Computed values

Sr2In2O5(100) (No. 12), 9.6 Å film by HSE06 hybrid DFT => E_vac − E_CBM 2.09 eV
boron monoselenide (No. 164), ultrathin sheet, 2 layers by LDA+SOC => E_vac − E_CBM 3.18 eV
GaAl2P2Sb(100) (No. 119), 4.0 Å film by WC => E_vac − E_CBM 3.67 eV
Cs2HgSnTe4(100) (No. 121), 4.5 Å film by r2SCAN+D3(BJ) => E_vac − E_CBM 3.47 eV
ZrS2I2, ultrathin sheet by HSE06 hybrid DFT => E_vac − E_CBM 4.34 eV
zinc oxide(100) (No. 62), 19.8 Å film by DFT (PBEsol) => E_vac − E_CBM 5.11 eV [experimental value: ZnO (P63mc): electron affinity 4.3 eV (quoted as conduction band energy)]
BaCu2HfSe4(001) (No. 23), 12.7 Å film by DFT (PBEsol) => E_vac − E_CBM 3.70 eV
CdInSbSe, (11-20)-oriented film, about 9 Å thick (on the ordered crystal's own axes), with Bi for the outermost Sb by mTASK => E_vac − E_CBM 2.77 eV
TlAuI6 (C2/m), (010) surface, 11.2 Å film by DFT (PBEsol) => E_vac − E_CBM 4.88 eV
BaCu2Sb2Se6(010) (No. 2), 13.6 Å film by DFT (PBEsol) => E_vac − E_CBM 4.85 eV
Ag2CdSiS4(100) (No. 121), 13.8 Å film by HSE12 => E_vac − E_CBM 4.91 eV
Hg3STe2(100) (No. 44), 4.5 Å film by DFT-LDA => E_vac − E_CBM 3.81 eV